{"compound": "Cd3Pr", "space_group": "No. 166", "method": "DFT-LDA", "remark": "doubtful", "DOS near E_F (about ±0.4 eV) [states/eV per atom]": 2.291}
{"compound": "Ba5Cl2Br8", "space_group": "No. 85", "method": "PET-OMAD-S (machine-learned potential)", "compression modulus [GPa]": 24}
{"compound": "MnZn3", "space_group": "No. 221", "method": "DFT (PBE)", "remark": "not the ground state", "θ_D from elastic constants [K]": 341.2}
{"compound": "CdZnS2", "space_group": "No. 115", "system": "P-4m2 ordering", "method": "HSE06@PBE", "theoretical band gap [eV]": 2.3}
{"compound": "CsCNS", "space_group": "No. 62", "method": "DFT (PBEsol)", "CBM effective mass [m_e]": 0.88}
{"compound": "GePb3C6", "space_group": "No. 8", "method": "rSCAN", "remark": "doubtful: it includes the strain energy of another functional's geometry", "E_form [eV/atom]": 0.9}
{"compound": "double perovskite Ca2TiSiO6", "method": "r²SCAN+D3(BJ)", "CBM effective mass [m_e]": 1.08}
{"compound": "InGaSb2", "space_group": "No. 156", "method": "PET-OMat-S+D3(BJ) (machine-learned potential)", "elastic modulus C44 [GPa]": 17.21, "ν_H": 0.294, "Vickers hardness predicted by an empirical model [GPa]": 3.089, "isotropic aggregate V_P [km/s]": 3.551, "polycrystalline shear wave velocity [km/s]": 1.918, "θ_D from elastic constants [K]": 200.8}
{"compound": "Sr2MgIrO6", "space_group": "No. 225", "system": "+2% (111) biaxial strain", "method": "DFT (PBE)", "mean atomic volume [Å^3/atom]": 13}
{"compound": "S", "space_group": "P3121", "method": "PBE+D3(BJ)", "elastic modulus C13 [GPa]": 11.03, "elastic modulus C33 [GPa]": 123.7, "elastic modulus C44 [GPa]": 11.75, "ν_H": 0.259, "measured": "S (amorphous, glassy): Poisson's ratio = 0.379 (273 K)"}
{"compound": "ScV3ZnO8", "space_group": "No. 9", "method": "PBE+U", "total magnetic moment per atom [μB/atom]": 0.0}
{"compound": "delafossite AgAlO2", "space_group": "R-3m", "system": "-3.6% uniaxial strain along [0001], other dimensions held", "method": "PET-OMat-S (machine-learned potential)", "E(ε) − E(0) [meV atom⁻¹]": 21.99, "uniaxial stress (tension positive) [GPa]": -18.22}